Simulation summary

[r²SCAN] TiTa3C2 (#156): density of electronic states g(E) within roughly 0.2 eV on either side of the Fermi level = 0.536 states/eV per atom, ħω_p (directional average) = 3.425 eV, ω_p (basal plane) = 3.359 eV, intraband plasma frequency ω_p (E ∥ c) = 3.555 eV, direction-averaged ρλ = 13.70 10⁻¹⁶ Ω m², product of resistivity and electron mean free path in the ab plane = 14.74 10⁻¹⁶ Ω m²
[r²SCAN] Hf2ZrTi3N6 (#12): lattice parameter along the a axis = 5.411 angstrom, b lattice parameter = 9.373 angstrom, c = 5.361 angstrom, mass per unit volume = 8.767 g/cc, mean nearest-neighbour distance = 2.170 angstrom, cell angle beta (conventional cell) = 109.7 deg
[HSE06] RhPdAg4 (#47): frequency of the lowest Γ-point optical mode (negative values denote imaginary frequencies) = 51.31 cm^-1
[HSE06] TaMnIrAl (#216), +1.5% strain along [111], no Poisson relaxation: mean nearest-neighbour distance = 2.632 angstrom, minimum first-shell distance around Ir = 2.633 angstrom, longest Ir bond length in the first coordination shell = 2.669 angstrom
[r²SCAN] HfZr4Cu (#123): density of electronic states g(E) within roughly 0.2 eV on either side of the Fermi level = 1.119 states/eV per atom, ħω_p (directional average) = 3.846 eV, ω_p (basal plane) = 4.173 eV, direction-averaged ρλ = 11.83 10⁻¹⁶ Ω m², product of resistivity and electron mean free path in the ab plane = 9.796 10⁻¹⁶ Ω m², ρ_0λ along c = 20.22 10⁻¹⁶ Ω m²
[PBEsol] CaHfSe3 (#2): Debye temperature Θ_D from the average sound velocity = 204.1 K
[r²SCAN] Mn3Pb (#194): total magnetic moment per atom = 3.00 Bohr magnetons per atom
[HSE06] TaRuAl (#107), with the lattice vectors of MoRuAl: calculated band gap E_g = 0.00 eV
[mBEEF] YLa2Al2 (#65): volume = 30.7 Å^3/atom
[PBEsol] Ta2Al3Sn (#69): density of electronic states g(E) within roughly 0.4 eV on either side of the Fermi level = 0.418 states/eV per atom, frequency of the highest optical mode at Γ in the computed cell = 364.8 cm^-1
[PBEsol] BaSrCuO2Se (#139), +1% (001) biaxial strain: density of electronic states g(E) within roughly 0.4 eV on either side of the Fermi level = 0.373 states/eV per atom, E_strain = 2.401 meV/atom, mean in-plane normal stress in the tension-positive convention = 1.968 GPa
[HSE12s] Hf2WAu (#123): frequency of the lowest Γ-point optical mode (negative values denote imaginary frequencies) = 88.67 cm^-1
[DD-RSH-CAM+SOC] RbKAlF5 (#47): calculated band gap E_g = 13.47 eV
[r2SCAN+rVV10] W3TaSe4Te4 (#25): frequency of the lowest Γ-point optical mode (negative values denote imaginary frequencies) = 20.27 cm^-1
[DD-r2SCANH] 10H-ZnS, +1.5% (11-20) biaxial strain: calculated smallest valence-to-conduction band gap at the same k-point = 3.777 eV; vs measured: unstrained ZnS (zincblende, F-43m): band gap = 3.66 eV (300 K)
[rVV10] CaThI2Br4 (#5): volume = 38.2 Å^3/atom
[WC] Li2O (Pnma), +0.5% uniaxial strain along [010]: calculated smallest valence-to-conduction band gap at the same k-point = 5.659 eV
[PBEsol] Al4As3Sb (#25): effective mass of electrons = 0.20 m0
[PBEsol] InGa2AlAs4 (P3m1): E_form = -0.29 eV per atom
[WC] Hf4CN2 (I4/mmm): calculated band gap E_g = 0.00 eV
[HSE06] Sn7C (Pm): E_form = 0.44 eV per atom
[r²SCAN] BaPtSi3 (#107): mass per unit volume = 7.019 g/cc, mean nearest-neighbour distance = 2.653 angstrom, lattice parameter along the a axis = 4.428 angstrom, c = 10.05 angstrom, Si-site bond distance averaged over the first neighbor shell = 2.539 angstrom; vs measured: a = 4.409, c = 10.013 Å (BaNiSn3 type)
[r²SCAN] PdAg (#227): electron-phonon coupling parameter = 0.111, electron mean free path λ (300 K) = 30.80 nm
[SCAN] CaMgZn (#107): volume = 23.8 Å^3/atom